Compound; Symmetry; Theory; Result
ordered In0.5Al0.5Sb0.25As0.75; Cm, monoclinic; PET-OMat-S+D3(BJ) (machine-learned potential); "modulus of rigidity (Hill average) 29.08 GPa; Young's modulus (Voigt–Reuss–Hill average) 74.75 GPa; νH 0.285; Vickers hardness predicted by an empirical model 4.391 GPa; longitudinal wave speed cL in a polycrystal 4.466 km/s; polycrystalline transverse sound velocity 2.447 km/s"
Sc2AuGa3; P3m1; MACE-MPA-0 (machine-learned potential); "modulus of rigidity (Hill average) 47.38 GPa; Young's modulus (Voigt–Reuss–Hill average) 119.0 GPa; elastic tensor component C11 154.5 GPa; elastic tensor component C12 64.79 GPa; elastic tensor component C13 49.38 GPa; elastic tensor component C33 109.0 GPa"